Computed values

r²SCAN+rVV10 gives β-Si3N4(10-10) with 4.5 NH2 and 4.5 NH per nm², after adsorbing 1.5 HF per nm² (1.32 nm² cell) a shift of the vacuum level from the unmodified surface, relative to the potential deep in the slab of 0.19 eV. RPBE//r²SCAN+rVV10 gives the (1-102) surface of α-Al2O3 with 1.6 HBr per nm² adsorbed on the clean surface (simulation cell with a 1.22 nm² cross-section parallel to the surface) a shift of the vacuum level from the unmodified surface, relative to the potential deep in the slab of 0.98 eV.